First-principles data

Sr12Al14O33 (S12A7) in P1 | r2SCAN | formation energy -3.27 eV/atom